DFT results

low-density non-crystalline InGaZnO4 (mass density 5.24 g/cm³), In atom (with a share of the trapped electrons; neighbours O at 2.08, 2.12 and 2.15 Å; nearest metal In at 2.96 Å; 5.43 Å from the defect) at interstitial H (charge -1; as a hydroxyl; nearest metals Ga at 2.5 Å, In at 2.6 Å, Zn at 2.8 Å, In at 3.0 Å and In at 3.1 Å); LAK on r2SCAN geometries (remark: such values missed their lab check, which had only other elements; a learned potential made the glass; metals trap two of the electrons, and in HSE06 such forms are almost never as stable as charge +1); ¹¹⁵In NMR quadrupolar coupling parameter C_Q -265 MHz; η_Q 0.30